Simulation summary

We ran vdW-DF-C09 on the (100) surface of Zr$_{2}$NiCu (space group P2$_{1}$/m) (9.9 Å slab) (remark: doubtful: it includes the strain energy of another functional's geometry) and found that its surface energy per unit area is 2.5 J m⁻².
When the (100) surface of LaTi$_{2}$Rh$_{2}$ (space group I4/mmm) (6.4 Å slab) is calculated with r²SCAN+D3(BJ)-ATM+SOC, the surface energy per unit area is 1.9 J m⁻².